1. Ba$_2$CuGeSi$_2$ (Fmmm), V$_{Si}^{0}$, 24-atom cell, chemical potentials of the pure elements: HSE06 (remark: doubtful: it includes the strain energy of another functional's geometry) E$_{form}$ 2.02 eV
2. Mn$_2$SnS$_6$ (C2/m), V$_{S}^{0}$ (next to 3 Mn), 27-atom cell, chemical potentials of the pure elements: r2SCAN+rVV10 E$_{form}$ 1.42 eV
3. hexagonal rubidium hexafluorogermanate (P6$_3$mc), Rb$_{i}^{0}$, 36-atom cell, chemical potentials of the pure elements: r2SCAN+D3(BJ)-ATM (remark: doubtful: it includes the strain energy of another functional's geometry) E$_{form}$ 1.44 eV
4. NaLa$_2$FeO$_6$ (R$\bar{3}$), Fe$_{La}^{0}$, 30-atom cell, chemical potentials of the pure elements: r2SCAN+rVV10 E$_{form}$ 6.98 eV
5. Sc$_5$As$_4$Se (I4/m), V$_{Sc}^{0}$ (next to 4 As and 2 Se), 30-atom cell, chemical potentials of the pure elements: PBEsol E$_{form}$ 3.91 eV
6. CsInVCl6 (P312), neutral V interstitial, 27-atom cell, from the pure elements: HSE06 (remark: not the ground state; doubtful: it includes the strain energy of another functional's geometry) E$_{form}$ 1.53 eV
7. Ga$_3$PAs$_2$ (Pm), P$_{i}^{0}$, 24-atom cell, chemical potentials of the pure elements: PET-MAD-S 1.6 (machine-learned potential) E$_{form}$ 3.20 eV
8. ScIn$_3$Al$_4$N$_8$ (C2), V$_{In}^{0}$ (site 1 of 2), 32-atom cell, chemical potentials of the pure elements: PBEsol (remark: doubtful: the cell, or its vacuum, may be too small for this result) E$_{form}$ 5.26 eV
9. NbMo5PtAg (Pmm2), neutral Mo-on-Nb antisite, 32-atom cell, from the pure elements: HSE06 (remark: doubtful: it includes the strain energy of another functional's geometry) E$_{form}$ 0.54 eV
10. Nb2CuC (P63/mmc), neutral Cu vacancy, 32-atom cell, from the pure elements: OFR2 (remark: doubtful: it includes the strain energy of another functional's geometry) E$_{form}$ 1.23 eV
11. MnFe$_2$Ni (I4/mmm), V$_{Ni}^{0}$, 36-atom cell, chemical potentials of the pure elements: PET-OMat-S (machine-learned potential) E$_{form}$ 2.03 eV
12. Pb$_7$S$_3$Se$_3$Te (P1), Te$_{i}^{0}$, 28-atom cell, chemical potentials of the pure elements: r2SCAN+rVV10 (remark: doubtful: it includes the strain energy of another functional's geometry) E$_{form}$ 2.09 eV
13. Hf$_3$SnSe$_8$ (P2/m), O$_{i}^{0}$, 24-atom cell, chemical potentials of the pure elements: LDA (remark: doubtful: it includes the strain energy of another functional's geometry) E$_{form}$ -2.54 eV
14. Ba$_2$CuZnO$_4$ (P4/mmm), V$_{O}^{0}$ (5-fold site), 32-atom cell, chemical potentials of the pure elements: HSE06 (remark: doubtful: it includes the strain energy of another functional's geometry) E$_{form}$ 3.30 eV
15. In$_3$GaN$_2$As$_2$ (Cm), V$_{In}^{0}$ (next to 1 N), 48-atom cell, chemical potentials of the pure elements: PBEsol+D3(BJ) (remark: doubtful: it includes the strain energy of another functional's geometry) E$_{form}$ 2.56 eV
16. Sc3RhGa2 (P4/mmm), neutral Sc-on-Ga antisite, 24-atom cell, from the pure elements: PET-OMat-S (machine-learned potential) (remark: doubtful: it relaxed to a cell whose proportions differ from the given one's by over 8%) E$_{form}$ 1.52 eV